DFT results

1. Sr3Ir2C [C2/c], (131) surface, ending in Sr (out of Sr3Ir2C) over Sr2Ir2C (out of Sr3Ir2C) and Sr3Ir2C: DFT-r2SCAN tensile surface stress τ averaged over in-plane directions 1.5 N/m
2. trigonal BiScWO6 [#163], (10-10) facet, terminated by Sc (out of ScW), with 2 O, 2 O, W (out of ScW) and 2 O beneath: DFT-r2SCAN tensile surface stress τ averaged over in-plane directions -0.1 N/m
3. MoRuP [Pnma], (210) surface, ending in P over Mo: DFT-r2SCAN tensile surface stress τ averaged over in-plane directions 2.0 N/m
4. rhombohedral La3Pd4 [#148], (14-50) facet, Pd-terminated, with La beneath: DFT-r2SCAN tensile surface stress τ averaged over in-plane directions 1.1 N/m
5. orthorhombic CoPd2Te2 [#72], (110) facet, Pd-terminated, with Te beneath: DFT-r2SCAN tensile surface stress τ averaged over in-plane directions -0.2 N/m
6. C40 niobium disilicide, (10-11) facet, terminated by half a layer of Si, with Si beneath: DFT-r2SCAN tensile surface stress τ averaged over in-plane directions 1.9 N/m
7. monoclinic Y5ZrN6 [#12], (131) facet, N-terminated, with Y5ZrN4 beneath: DFT-r2SCAN tensile surface stress τ averaged over in-plane directions 2.5 N/m
8. LaAgSb2 [P4/nmm], (100) surface, ending in LaAgSb2 over LaAgSb2: r²SCAN+rVV10 tensile surface stress τ averaged over in-plane directions 0.3 N/m
9. monoclinic InF2 [#15], (11-1) facet, F-terminated, with half a layer of In and F beneath: DFT-r2SCAN tensile surface stress τ averaged over in-plane directions 0.1 N/m
10. Ti5Si3C [P63/mcm], (0001) surface, ending in half a plane of Ti2C over Ti3Si3: DFT-r2SCAN tensile surface stress τ averaged over in-plane directions 0.1 N/m
11. orthorhombic TiAl2 [#65], (010) facet, Al-terminated, with Ti beneath: DFT-r2SCAN tensile surface stress τ averaged over in-plane directions 2.3 N/m
12. full-Heusler Co2TiGa, (111) facet, terminated by half a layer of Ti, with Co beneath: DFT-r2SCAN tensile surface stress τ averaged over in-plane directions 1.8 N/m
13. triclinic AgRhF6 [#2], (010) facet, F-terminated, with 2 F beneath: DFT-r2SCAN tensile surface stress τ averaged over in-plane directions 0.4 N/m
14. naldrettite (Pd2Sb), (010) facet, Sb-terminated, with Pd and Pd beneath: DFT-r2SCAN tensile surface stress τ averaged over in-plane directions 0.2 N/m
15. B13C2 [R-3m], (10-11) surface, ending in half a plane of B over C: DFT-r2SCAN tensile surface stress τ averaged over in-plane directions 1.0 N/m
16. orthorhombic dicopper sulfate [#70], (011) facet, Cu-terminated, with O beneath: r²SCAN+rVV10 tensile surface stress τ averaged over in-plane directions -1.9 N/m